Calculated properties

compound  system  functional  remark  result
tetragonal (P42/nmc) Hf0.5Zr0.5O2 with Si on 6.25% of the cation sites and uncompensated vacancies on 1.56% of the O sites  stress-free, one quasi-random Hf15Zr15Si2O63 cell  r2SCAN+rVV10  the tetragonal cell is distorted, and is tetragonal only on average; the cell is held, and may deform if free  effective polar vibrational mode frequency 175 cm^-1
dissociation of adsorbed CCO into adsorbed C2 and O on Cu(111)  -  RPBE//rev-vdW-DF2  not checked against measurements  ΔE of reaction with adsorbates at infinite separation 2.01 eV
Si–N bond-breaking reaction of SiF3-N(SiH3)2 (a cluster representing silicon nitride) with HF and acetic acid in water  associative route in 1 M pre-associated etchant with 3 extra explicit solvent waters  PBE0-D3(BJ)/SMD//B3LYP-D4  this method missed its lab check; the change with temperature is unreliable; ωB97M-V's Si-N barriers are far below those from measured etch rates  log10 k (Eyring, per bond, k in s⁻¹, 80 °C, 1 M preassociated etchant) 6.3
an isolated pair of neutral Tl atoms  lowest electronic state found, relative to the separate atoms  scalar-relativistic r2SCAN  not checked against measurements; lacks spin-orbit coupling, which matters here  energy relative to the separated atoms at R = 1.2 Å 176.9 eV; energy relative to the separated atoms at R = 1.3 Å 116.4 eV; energy relative to the separated atoms at R = 1.4 Å 75.99 eV; energy relative to the separated atoms at R = 1.5 Å 49.46 eV; energy relative to the separated atoms at R = 1.6 Å 32.10 eV; energy relative to the separated atoms at R = 1.8 Å 13.15 eV